Relaxed structures from a DFT study of V on Si's site at the perfect screw dislocation in SiC (F-43m)

They can include metastable forms and reference structures, such as a clean host or a free molecule. Learned potentials proposed many of the starting structures, and made any amorphous part.

The defect in the dipole's cell (C288Si287V, net moment 1 μB), relaxed in r2SCAN:
576
Lattice="16.3671 -15.1168 1.5399 15.8743 15.1168 -1.5401 0 0 12.3218" pbc="T T T"
Si 23.155 7.875 -0.752
C 10.641 7.188 -0.562
C 21.362 7.283 -0.598
C 19.578 4.783 -0.461
Si 10.643 5.305 -0.514
Si 12.422 7.831 -0.461
Si 19.551 10.427 -0.463
C 14.236 4.709 -0.381
Si 16.01 5.359 -0.38
C 16 7.246 -0.412
Si 17.779 7.894 -0.445
C 12.419 9.716 -0.432
C 17.77 9.782 -0.401
Si 14.192 10.366 -0.365
Si 14.264 2.823 -0.27
C 14.173 12.251 -0.254
Si 15.936 12.91 -0.224
Si 31.342 0.307 0.016
C 15.88 14.796 -0.03
C 10.924 -0.391 0.052
Si 4.423 0.369 0.068
C 19.772 -2.815 0.322
Si 10.879 -2.279 0.299
C 4.374 2.248 0.299
Si 27.688 2.783 0.32
Si 21.539 -2.16 0.401
C 25.907 2.119 0.407
C 9.129 -2.989 0.524
Si 6.147 2.867 0.506
Si 9.096 -4.816 0.601
C 6.143 4.753 0.587
C 23.401 -5.349 0.677
Si 24.07 5.358 0.687
C 24.07 7.241 0.734
C 7.286 -5.359 0.838
Si 7.938 5.338 0.82
C 7.943 7.226 0.778
Si 25.186 -4.745 0.917
C 22.274 4.806 0.908
Si 9.737 7.827 0.933
C 25.167 -2.82 0.994
Si 22.271 2.949 0.977
Si 20.464 7.909 0.982
C 20.46 9.8 1.031
Si 5.422 -2.135 1.143
C 8.272 -0.461 1.123
C 9.805 2.144 1.078
C 11.552 4.684 1.071
Si 13.331 5.327 1.134
Si 18.686 5.386 1.099
C 13.321 7.214 1.096
C 18.68 7.273 1.079
Si 15.1 7.861 1.129
Si 11.517 10.343 1.094
C 3.65 -2.798 1.199
Si 26.956 -2.251 1.214
C 20.51 2.336 1.151
Si 11.576 2.796 1.181
C 16.91 4.738 1.169
C 15.089 9.748 1.166
Si 16.864 10.398 1.166
C 15.166 2.195 1.307
Si 16.932 2.85 1.277
C 16.836 12.284 1.281
C 26.854 -0.374 1.454
Si 1.752 0.339 1.548
Si 9.948 0.266 1.465
Si 15.228 0.308 1.518
Si 28.656 0.28 1.542
V 20.547 0.372 1.485
C 5.318 -0.256 1.576
C 13.475 -0.35 1.561
C 18.716 -0.326 1.56
C 15.41 -12.923 1.746
Si 17.176 -12.267 1.771
C 17.082 -2.845 1.78
Si 13.521 -2.235 1.752
Si 18.854 -2.192 1.803
C 28.601 2.162 1.806
Si 3.475 2.874 1.842
C 17.154 -10.381 1.879
Si 13.575 -9.794 1.915
Si 18.93 -9.736 1.943
Si 15.345 -7.26 1.921
C 15.334 -5.374 1.887
Si 17.109 -4.727 1.89
C 11.756 -2.887 1.855
C 11.793 -10.441 1.977
C 13.566 -7.907 1.955
C 18.925 -7.849 1.971
C 20.706 -5.323 2.026
Si 11.766 -4.771 1.959
Si 8.182 -2.249 2.01
Si 9.988 -7.281 2.119
Si 20.708 -7.212 2.071
C 9.988 -5.404 2.121
C 22.509 -2.806 2.072
Si 6.998 0.444 2.107
C 7.053 2.308 2.099
Si 24.98 2.804 2.09
Si 22.499 -4.705 2.158
C 24.98 4.696 2.155
Si 23.157 7.881 2.328
Si 6.378 -4.694 2.442
C 8.858 4.696 2.434
C 26.105 -5.41 2.473
C 6.386 -2.793 2.538
Si 23.106 0.443 2.479
C 23.169 2.308 2.484
Si 8.859 2.804 2.498
Si 21.366 5.395 2.492
C 10.636 7.205 2.519
C 21.363 7.278 2.487
Si 24.303 -2.257 2.584
C 19.585 4.757 2.63
Si 10.645 5.315 2.566
Si 12.42 7.837 2.619
Si 17.778 7.889 2.636
C 12.411 9.724 2.648
Si 19.549 10.42 2.617
C 27.875 -2.889 2.738
Si 19.598 2.863 2.732
C 14.231 4.704 2.699
Si 16.008 5.355 2.7
C 15.999 7.242 2.668
C 17.769 9.777 2.679
Si 14.188 10.37 2.715
Si 2.728 -2.175 2.805
Si 29.639 -2.236 2.842
C 12.481 2.16 2.785
C 17.83 2.223 2.837
Si 14.256 2.815 2.811
C 14.163 12.257 2.827
Si 15.929 12.912 2.858
C 29.593 -0.351 3.031
Si 12.535 0.279 3.05
C 10.732 -0.375 3.137
C 2.63 -0.292 3.055
C 16.118 -0.323 3.092
C 21.474 -0.334 3.126
Si 17.866 0.334 3.057
Si 26.068 0.267 3.124
Si 31.346 0.307 3.078
Si 4.365 0.359 3.141
C 15.866 14.798 3.055
C 18.076 -12.892 3.289
Si 14.501 -12.301 3.32
C 14.419 -2.867 3.309
Si 16.182 -2.21 3.281
C 14.477 -10.413 3.431
Si 16.254 -9.763 3.428
Si 14.439 -4.752 3.418
C 19.774 -2.817 3.409
Si 10.835 -2.252 3.379
C 4.371 2.249 3.38
Si 27.696 2.795 3.41
C 19.827 -10.359 3.491
C 16.244 -7.877 3.463
Si 12.67 -7.285 3.513
Si 18.024 -7.231 3.495
C 12.666 -5.401 3.485
C 18.014 -5.345 3.456
Si 19.796 -4.703 3.523
Si 21.561 -2.178 3.497
C 24.391 -0.468 3.458
C 25.923 2.144 3.511
Si 10.894 -9.807 3.564
Si 21.607 -9.729 3.632
C 10.89 -7.925 3.614
C 21.607 -7.849 3.644
C 9.046 -2.819 3.6
Si 6.136 2.922 3.597
Si 9.066 -4.742 3.678
C 6.138 4.782 3.675
Si 23.4 -7.252 3.805
C 23.405 -5.37 3.761
Si 24.057 5.339 3.767
C 24.062 7.229 3.811
C 7.28 -5.344 3.92
Si 7.941 5.343 3.904
C 7.944 7.229 3.863
Si 25.215 -4.822 3.995
C 22.262 4.753 3.999
Si 9.737 7.828 4.033
C 25.248 -2.994 4.071
Si 22.265 2.865 4.078
Si 20.459 7.905 4.062
C 20.453 9.791 4.113
Si 5.423 -2.158 4.221
C 9.785 2.117 4.181
C 11.546 4.674 4.151
C 16.908 4.735 4.249
Si 13.328 5.323 4.214
Si 18.683 5.379 4.181
C 13.32 7.212 4.174
C 18.677 7.266 4.157
Si 15.099 7.86 4.208
C 15.09 9.748 4.244
Si 11.515 10.34 4.187
Si 16.866 10.399 4.245
C 3.649 -2.809 4.277
Si 26.997 -2.282 4.295
C 20.494 2.234 4.278
Si 11.566 2.781 4.269
C 15.163 2.193 4.385
Si 16.929 2.849 4.356
C 16.84 12.287 4.358
C 27.041 -0.393 4.539
C 13.467 -0.355 4.611
C 5.259 -0.291 4.633
C 18.774 -0.294 4.627
Si 1.749 0.339 4.639
Si 15.216 0.305 4.581
Si 28.736 0.278 4.626
Si 6.98 0.417 4.624
Si 20.538 0.351 4.55
Si 9.901 0.241 4.723
C 15.41 -12.923 4.823
Si 17.176 -12.269 4.85
Si 13.513 -2.24 4.821
C 11.75 -2.896 4.912
C 17.085 -2.834 4.86
Si 18.853 -2.178 4.878
C 28.619 2.162 4.885
Si 3.474 2.874 4.925
C 17.154 -10.383 4.959
Si 13.577 -9.79 4.998
Si 18.93 -9.738 5.023
C 13.568 -7.903 5.038
Si 15.346 -7.257 5.003
C 15.336 -5.37 4.97
Si 11.762 -4.778 5.027
Si 17.112 -4.722 4.97
C 11.798 -10.433 5.063
C 18.923 -7.854 5.052
C 20.7 -5.337 5.106
C 22.493 -2.846 5.14
C 24.377 -0.476 5.137
Si 9.982 -7.29 5.181
Si 20.706 -7.221 5.15
C 9.982 -5.409 5.17
Si 22.49 -4.726 5.238
C 7.043 2.239 5.158
Si 24.957 2.798 5.174
C 24.968 4.692 5.238
Si 8.175 -2.301 5.268
Si 23.152 7.87 5.409
Si 6.367 -4.709 5.53
Si 24.295 -2.307 5.49
C 8.85 4.689 5.513
C 26.103 -5.409 5.586
C 6.367 -2.822 5.64
C 8.264 -0.471 5.609
C 23.16 2.239 5.589
Si 8.839 2.796 5.577
Si 10.643 5.305 5.647
Si 21.359 5.394 5.565
C 10.641 7.188 5.599
C 21.359 7.274 5.564
C 19.581 4.757 5.711
C 16 7.245 5.748
Si 12.422 7.83 5.7
Si 17.779 7.891 5.715
C 12.418 9.716 5.729
Si 19.55 10.426 5.697
C 27.87 -2.894 5.843
Si 19.592 2.871 5.815
C 14.235 4.709 5.78
Si 16.01 5.358 5.78
C 17.769 9.78 5.759
Si 14.192 10.366 5.795
Si 2.733 -2.17 5.884
Si 29.635 -2.239 5.935
C 12.498 2.164 5.866
C 17.825 2.223 5.917
Si 14.262 2.822 5.89
C 14.173 12.251 5.906
Si 15.935 12.911 5.936
Si 26.017 0.24 6.027
C 29.591 -0.353 6.144
C 2.66 -0.286 6.14
C 21.378 -0.297 6.143
Si 12.615 0.279 6.129
Si 17.864 0.336 6.12
Si 23.096 0.414 6.124
C 15.88 14.796 6.131
C 10.922 -0.393 6.213
C 16.108 -0.321 6.163
Si 31.341 0.307 6.177
Si 4.423 0.368 6.229
C 18.073 -12.891 6.371
Si 14.508 -12.296 6.401
C 14.409 -2.862 6.388
Si 16.175 -2.207 6.359
C 14.481 -10.41 6.511
Si 16.256 -9.761 6.508
C 16.246 -7.875 6.543
C 18.015 -5.343 6.536
Si 14.434 -4.749 6.499
C 19.771 -2.814 6.485
Si 10.877 -2.281 6.46
Si 21.546 -2.164 6.55
C 4.374 2.248 6.46
Si 27.685 2.781 6.481
C 19.828 -10.358 6.573
Si 10.886 -9.805 6.645
Si 12.665 -7.282 6.594
Si 18.024 -7.23 6.575
C 12.657 -5.395 6.566
Si 19.796 -4.702 6.601
C 25.904 2.117 6.569
Si 21.607 -9.722 6.723
C 10.88 -7.914 6.695
C 21.608 -7.841 6.729
C 9.127 -2.991 6.685
Si 6.147 2.867 6.668
C 6.143 4.753 6.748
C 23.402 -5.354 6.844
Si 9.095 -4.819 6.761
Si 24.061 5.346 6.849
Si 23.403 -7.244 6.889
C 7.943 7.226 6.942
C 24.064 7.233 6.895
C 7.284 -5.363 6.999
Si 7.938 5.338 6.983
Si 25.186 -4.746 7.079
Si 22.255 2.924 7.148
C 22.259 4.784 7.073
Si 9.737 7.827 7.095
Si 20.463 7.908 7.142
C 25.167 -2.821 7.157
C 9.805 2.144 7.24
C 11.552 4.684 7.232
C 18.679 7.272 7.237
C 20.46 9.799 7.191
Si 5.422 -2.136 7.304
C 8.271 -0.462 7.284
Si 11.576 2.795 7.343
C 16.908 4.738 7.329
Si 13.331 5.327 7.295
Si 18.684 5.384 7.261
C 13.321 7.214 7.257
Si 15.099 7.862 7.289
C 15.089 9.748 7.327
Si 11.517 10.343 7.255
Si 16.864 10.399 7.326
C 3.65 -2.799 7.36
Si 26.955 -2.252 7.376
C 20.489 2.252 7.361
Si 16.928 2.85 7.439
C 16.836 12.285 7.441
C 15.163 2.194 7.468
C 26.85 -0.375 7.615
Si 9.947 0.266 7.627
Si 20.482 0.361 7.616
C 13.471 -0.351 7.723
C 5.318 -0.256 7.737
C 18.747 -0.293 7.702
Si 1.752 0.34 7.708
Si 15.222 0.308 7.677
Si 28.654 0.28 7.703
C 15.41 -12.923 7.907
Si 17.176 -12.267 7.932
C 17.083 -2.834 7.937
Si 13.518 -2.236 7.913
C 17.154 -10.38 8.04
C 15.335 -5.371 8.047
Si 17.111 -4.721 8.049
C 11.755 -2.889 8.016
Si 18.848 -2.176 7.955
C 28.601 2.162 7.966
Si 3.475 2.875 8.002
C 11.791 -10.442 8.139
Si 13.574 -9.795 8.075
Si 18.93 -9.734 8.104
C 13.566 -7.906 8.116
C 18.926 -7.847 8.132
Si 15.345 -7.258 8.082
Si 11.764 -4.773 8.12
Si 20.709 -7.209 8.232
C 20.706 -5.319 8.187
C 22.507 -2.795 8.23
Si 8.181 -2.249 8.171
Si 9.984 -7.286 8.28
C 9.985 -5.407 8.282
Si 22.498 -4.697 8.32
Si 6.998 0.444 8.269
C 7.053 2.308 8.261
Si 24.979 2.805 8.25
C 24.98 4.696 8.317
Si 23.156 7.881 8.489
C 26.105 -5.409 8.636
Si 6.377 -4.695 8.602
Si 23.118 0.445 8.642
C 23.173 2.309 8.645
C 8.859 4.696 8.595
C 21.363 7.28 8.648
C 6.386 -2.794 8.698
Si 24.302 -2.249 8.747
Si 8.86 2.804 8.659
Si 10.645 5.315 8.728
Si 21.362 5.397 8.654
C 10.637 7.205 8.68
C 19.581 4.767 8.792
C 15.998 7.243 8.828
Si 12.42 7.837 8.78
Si 17.777 7.893 8.795
C 12.412 9.724 8.809
C 17.768 9.779 8.838
Si 19.549 10.422 8.777
C 27.875 -2.889 8.9
C 12.481 2.16 8.946
Si 19.593 2.884 8.896
C 14.231 4.704 8.86
Si 16.007 5.356 8.861
Si 14.188 10.37 8.876
Si 2.728 -2.175 8.965
Si 29.639 -2.236 9.002
C 17.828 2.229 8.998
Si 14.255 2.816 8.972
C 14.164 12.257 8.988
Si 15.93 12.912 9.019
C 2.63 -0.292 9.216
C 16.124 -0.32 9.244
C 21.436 -0.252 9.165
C 29.595 -0.35 9.191
Si 12.535 0.279 9.212
Si 17.867 0.342 9.205
Si 31.347 0.308 9.238
C 15.867 14.798 9.215
C 10.732 -0.375 9.299
Si 26.069 0.268 9.287
Si 4.365 0.36 9.302
C 18.076 -12.891 9.45
Si 16.183 -2.206 9.441
Si 14.501 -12.301 9.48
C 14.421 -2.865 9.47
Si 10.835 -2.251 9.54
C 4.371 2.25 9.541
C 14.477 -10.412 9.591
Si 16.254 -9.762 9.589
C 16.245 -7.874 9.623
C 12.666 -5.4 9.646
C 18.017 -5.337 9.616
Si 14.44 -4.751 9.579
C 19.772 -2.798 9.562
Si 21.541 -2.128 9.621
C 24.392 -0.459 9.631
Si 27.698 2.797 9.571
C 19.828 -10.358 9.651
Si 10.894 -9.807 9.725
Si 12.67 -7.284 9.674
Si 18.025 -7.226 9.655
Si 19.798 -4.691 9.68
C 25.927 2.147 9.671
Si 21.608 -9.727 9.793
C 10.89 -7.925 9.775
C 21.608 -7.846 9.804
Si 9.066 -4.742 9.839
C 9.046 -2.819 9.761
Si 6.136 2.923 9.758
C 6.139 4.783 9.835
C 23.404 -5.361 9.922
Si 24.06 5.344 9.928
Si 23.399 -7.247 9.966
C 7.944 7.231 10.023
C 24.064 7.233 9.972
C 7.28 -5.344 10.081
Si 7.941 5.344 10.064
Si 25.215 -4.818 10.156
C 25.247 -2.99 10.233
Si 22.268 2.876 10.234
C 22.265 4.761 10.158
Si 9.737 7.829 10.193
Si 20.459 7.91 10.222
C 9.786 2.117 10.342
C 11.546 4.675 10.312
Si 18.68 5.395 10.337
C 13.32 7.212 10.336
C 18.675 7.278 10.316
C 20.453 9.795 10.273
Si 11.516 10.34 10.348
C 3.65 -2.808 10.438
Si 5.424 -2.157 10.382
C 20.493 2.261 10.432
Si 11.566 2.781 10.43
C 16.907 4.74 10.409
Si 13.328 5.323 10.376
Si 15.1 7.861 10.369
C 15.09 9.749 10.405
Si 16.866 10.4 10.405
Si 26.998 -2.28 10.456
C 15.164 2.195 10.546
Si 16.929 2.853 10.517
C 16.84 12.288 10.519
C 27.047 -0.391 10.698
Si 15.224 0.308 10.74
Si 20.531 0.383 10.659
C 13.474 -0.353 10.772
C 5.26 -0.29 10.794
C 18.777 -0.283 10.771
Si 1.749 0.34 10.8
Si 28.741 0.28 10.785
Si 6.98 0.417 10.785
Si 9.902 0.242 10.885
C 15.41 -12.923 10.984
Si 17.177 -12.268 11.01
C 17.089 -2.829 11.021
Si 13.517 -2.238 10.982
Si 18.856 -2.166 11.036
C 28.621 2.164 11.046
C 17.154 -10.381 11.119
C 15.338 -5.368 11.13
Si 17.114 -4.717 11.131
C 11.752 -2.894 11.073
Si 3.474 2.875 11.086
C 11.8 -10.431 11.223
Si 13.578 -9.789 11.158
Si 18.93 -9.736 11.183
C 13.569 -7.902 11.198
C 18.924 -7.85 11.212
Si 15.348 -7.255 11.164
Si 11.763 -4.776 11.188
Si 9.984 -7.287 11.342
Si 20.707 -7.216 11.31
C 9.983 -5.407 11.331
C 20.701 -5.329 11.264
C 22.486 -2.812 11.291
C 24.398 -0.467 11.309
C 7.043 2.24 11.318
Si 24.966 2.804 11.331
Si 22.487 -4.709 11.393
Si 8.175 -2.3 11.428
C 24.974 4.699 11.398
C 26.103 -5.408 11.746
Si 6.368 -4.707 11.691
Si 24.297 -2.297 11.653
C 23.171 2.253 11.743
Si 8.839 2.796 11.738
C 8.85 4.689 11.674
Si 21.362 5.406 11.724
C 6.368 -2.82 11.801
C 8.265 -0.47 11.77
C 27.871 -2.894 12.003
Si 2.733 -2.169 12.045
C 12.5 2.165 12.027
Si 19.591 2.904 11.958
Si 29.635 -2.238 12.095
C 17.831 2.232 12.076
C 21.4 -0.282 12.199
Si 26.029 0.244 12.189
C 29.593 -0.353 12.305
C 2.66 -0.285 12.3
C 16.122 -0.316 12.325
Si 12.619 0.28 12.289
Si 17.886 0.346 12.278
Si 23.103 0.433 12.269
C 18.074 -12.891 12.532
C 14.414 -2.859 12.55
Si 16.182 -2.205 12.523
Si 14.51 -12.295 12.562
C 14.482 -10.41 12.672
C 19.828 -10.357 12.733
Si 16.257 -9.761 12.669
C 16.247 -7.875 12.704
Si 18.025 -7.23 12.736
C 12.659 -5.392 12.727
C 18.016 -5.343 12.697
Si 14.436 -4.747 12.66
Si 10.889 -9.801 12.805
Si 12.667 -7.279 12.754
Si 19.796 -4.702 12.761
Si 21.607 -9.721 12.883
C 10.883 -7.91 12.855
C 21.608 -7.839 12.888
Si 23.402 -7.241 13.047
